DFT results

According to r2SCAN0, bismuth on the selenium site (BiSe) in SrLaAsSe (R3m, no. 160) (1 in every 7 substituted) (remark: doubtful) has a M_tot per cell of 1 Bohr magnetons. At the MVS level, a neutral oxygen vacancy defect (VO) (site 4 of 6) in SnTaNbO6 (Cm, no. 8) (27-site supercell) shows a M_tot per cell of 1.998 Bohr magnetons and a max. atomic spin moment ms of 1.371 Bohr magnetons. At the rev-vdW-DF2 level, a neutral mercury vacancy defect (VHg) (site 2 of 2) in Hg2Zn4S5Se (P3m1, no. 156) (36-site supercell) (remark: doubtful: the moment doesn't fit the electron count, so bands are partly filled on this k-mesh) shows a M_tot per cell of 0.751 Bohr magnetons and a max. atomic spin moment ms of 0.092 Bohr magnetons. At the r2SCAN+D3(BJ)-ATM level, barium on the lutetium site (BaLu) in LuF3 (Pm-3m, no. 221) (1 in every 8 substituted) (remark: doubtful) shows a M_tot per cell of 0.986 Bohr magnetons. According to Hartree-Fock, cesium on the potassium site (CsK) in K2AuMnBr6 (P-1, no. 2) (1 in every 6 substituted) has a M_tot per cell of 12 Bohr magnetons and a max. atomic spin moment ms of 4.495 Bohr magnetons. At the r2SCAN+rVV10 level, molybdenum on the mercury site (MoHg) in cinnabar HgTe (1 in every 12 substituted) (remark: doubtful: the moment doesn't fit the electron count, so bands are partly filled on this k-mesh) shows a M_tot per cell of 2.222 Bohr magnetons and a max. atomic spin moment ms of 2.208 Bohr magnetons. At the DFT-PBEsol level, tin on the aluminum site (SnAl) in Na2Al2SSe3 (C2, no. 5) (1 in every 8 substituted) shows a M_tot per cell of 0.998 Bohr magnetons and a max. atomic spin moment ms of 0.180 Bohr magnetons. At the DFT-r2SCAN level, palladium on the molybdenum site (PdMo) in alpha-MoO3 (dopant: Pd, 12.5%) shows a M_tot per cell of 2 Bohr magnetons and a max. atomic spin moment ms of 0.846 Bohr magnetons. According to optB88-vdW, a neutral In vacancy (site 2 of 5) in In2PAs (Pmm2) (32-atom cell) (remark: doubtful: the moment doesn't fit the electron count, so bands are partly filled on this k-mesh) has a M_tot per cell of 1.163 Bohr magnetons and a max. atomic spin moment ms of 0.142 Bohr magnetons. According to DFT-PBEsol, germanium on the indium site (GeIn) (site 3 of 3) in In7Te10 (R32, no. 155) (1 in every 14 substituted) (remark: doubtful) has a M_tot per cell of 0.455 Bohr magnetons and a max. atomic spin moment ms of 0.052 Bohr magnetons. According to DFT (LDA), Bi substituting for Te in Zn3GeTe2F6 (C2) (12.5% Bi) (remark: doubtful: the moment doesn't fit the electron count, so bands are partly filled on this k-mesh) has a M_tot per cell of 0.561 Bohr magnetons and a max. atomic spin moment ms of 0.312 Bohr magnetons. According to DFT-r2SCAN, chromium on the platinum site (CrPt) in Sn3PtS7Te (R3m, no. 160) (1 in every 4 substituted) (remark: doubtful: the moment doesn't fit the electron count, so bands are partly filled on this k-mesh) has a M_tot per cell of 2.253 Bohr magnetons and a max. atomic spin moment ms of 2.855 Bohr magnetons. At the DFT-r2SCAN level, Bi substituting for Ta in NiTa2O6 (P42/mnm) (1 in 8) shows a M_tot per cell of 8 Bohr magnetons and a max. atomic spin moment ms of 1.689 Bohr magnetons. According to vdW-DF2, gold on the germanium site (AuGe) in pyrite-type GeN2 (Pa-3, no. 205) (1 in every 8 substituted) (remark: doubtful) has a M_tot per cell of 0.429 Bohr magnetons and a max. atomic spin moment ms of 0.151 Bohr magnetons. At the DFT-PBEsol level, neutral interstitial hydrogen (H_{i}) in CsKSiH6 (F-43m, no. 216) (72-site supercell) (remark: doubtful: the moment doesn't fit the electron count, so bands are partly filled on this k-mesh) shows a M_tot per cell of 0.750 Bohr magnetons and a max. atomic spin moment ms of 0.032 Bohr magnetons. At the HISS level, a neutral aluminum vacancy defect (VAl) (site 2 of 2) in Ga4Al2PAs5 (R3, no. 146) (48-site supercell) (remark: doubtful) shows a M_tot per cell of 3 Bohr magnetons. At the mBJ level, manganese on the tin site (MnSn) in ilmenite CdSnO3 (1 in every 8 substituted) shows a M_tot per cell of 3 Bohr magnetons and a max. atomic spin moment ms of 2.581 Bohr magnetons. According to EV93, bromine on the selenium site (BrSe) (site 3 of 4) in W3MoS2Se4Te2 (P3m1, no. 156) (1 in every 12 substituted) (remark: doubtful) has a M_tot per cell of 0.140 Bohr magnetons and a max. atomic spin moment ms of 0.028 Bohr magnetons. According to DFT-r2SCAN, a neutral tellurium-on-tantalum antisite defect (TeTa) in K3TaSeTe3 (R3m, no. 160) (32-site supercell) has a M_tot per cell of 1 Bohr magnetons and a max. atomic spin moment ms of 0.191 Bohr magnetons. At the DFT-r2SCAN level, gold on the magnesium site (AuMg) in NaMgIrH6 (F-43m, no. 216) (1 in every 4 substituted) shows a M_tot per cell of 1 Bohr magnetons and a max. atomic spin moment ms of 0.290 Bohr magnetons. According to vdW-DF2, aluminum on the silicon site (AlSi) (site 2 of 2) in Mg3Y2Si3N8 (Pm, no. 6) (1 in every 6 substituted) has a M_tot per cell of 1 Bohr magnetons and a max. atomic spin moment ms of 0.213 Bohr magnetons. According to DFT-r2SCAN, a neutral aluminum vacancy defect (VAl) (4-fold site) in InAl2B3N6 (Cm, no. 8) (36-site supercell) (remark: doubtful: the moment doesn't fit the electron count, so bands are partly filled on this k-mesh) has a M_tot per cell of 2.333 Bohr magnetons and a max. atomic spin moment ms of 0.479 Bohr magnetons. According to r2SCAN+D3(BJ)-ATM, tellurium on the bismuth site (TeBi) (site 1 of 2) in CaBiO3 (R3, no. 146) (1 in every 6 substituted) has a M_tot per cell of 1 Bohr magnetons and a max. atomic spin moment ms of 0.175 Bohr magnetons. According to DFT-r2SCAN, a neutral aluminum vacancy defect (VAl) (site 3 of 5) in Ga3Al5P4As4 (R3m, no. 160) (48-site supercell) (remark: doubtful: the moment doesn't fit the electron count, so bands are partly filled on this k-mesh) has a M_tot per cell of 2.875 Bohr magnetons and a max. atomic spin moment ms of 0.395 Bohr magnetons. At the DFT-HSE06 level, a neutral strontium vacancy defect (VSr) in BaSrSi (F-43m, no. 216) (24-site supercell) shows a M_tot per cell of 2 Bohr magnetons and a max. atomic spin moment ms of 0.113 Bohr magnetons. At the DFT-r2SCAN level, antimony on the tellurium site (SbTe) in Ra2TeF2 (I4/mmm, no. 139) (1 in every 5 substituted) shows a M_tot per cell of 1 Bohr magnetons. At the TASK level, scandium on the calcium site (ScCa) (11-fold site) in Ca3SiO (Imma, no. 74) (dopant: Sc, 4.17%) (remark: doubtful) shows a M_tot per cell of 0.185 Bohr magnetons and a max. atomic spin moment ms of 0.143 Bohr magnetons. At the DFT-r2SCAN level, a neutral calcium vacancy defect (VCa) (site 1 of 2) in Ca4Sn3GeN8 (R-3m, no. 166) (32-site supercell) shows a M_tot per cell of 1.969 Bohr magnetons and a max. atomic spin moment ms of 0.161 Bohr magnetons. At the r2SCAN+rVV10 level, niobium on the tungsten site (NbW) in Ba2La2ZnW2O12 (R-3, no. 148) (1 in every 4 substituted) shows a M_tot per cell of 0.999 Bohr magnetons and a max. atomic spin moment ms of 0.167 Bohr magnetons. At the DFT (LDA) level, tantalum on the zinc site (TaZn) in wurtzite ZnTe (1 in every 18 substituted) (remark: doubtful: the moment doesn't fit the electron count, so bands are partly filled on this k-mesh) shows a M_tot per cell of 2.75 Bohr magnetons and a max. atomic spin moment ms of 1.812 Bohr magnetons. At the MN15-L level, Re substituting for Si in diamond cubic Si (Fd-3m) (1 in 32) shows a M_tot per cell of 1 Bohr magnetons and a max. atomic spin moment ms of 1.034 Bohr magnetons. At the r2SCAN+D3(BJ) level, silver on the vanadium site (Ag_{V}) in alpha-Zn3V2O8 (1 in every 4 substituted) shows a M_tot per cell of 4 Bohr magnetons and a max. atomic spin moment ms of 0.754 Bohr magnetons.